DFT results

HSE06 run on In₃GaPAs₃ (Cm, #8) finished: calculated direct band gap = 0.653 eV
r2SCAN run on sodium lanthanum titanate (P4/mmm, #123) finished: formation energy per atom = -3.38 eV per atom
r²SCAN+rVV10 run on Sn4Zn4Te3Se5 (Cmm2) finished: average volume per atom = 28.3 Å³/atom
RPA@r²SCAN run on Ir₃Au (I4/mmm, #139) finished: formation energy per atom = 0.32 eV per atom